First-principles data

We ran DFT-HSE06 on ordered La₂GaSi₀.₅Ge₂.₅ (C2) (remark: doubtful: the cell and its end members may not have kept one structure) and found that its alloy formation enthalpy from the Imm2 parent compounds La₂GaSi₃ and La₂GaGe₃ is -0.616 meV/atom.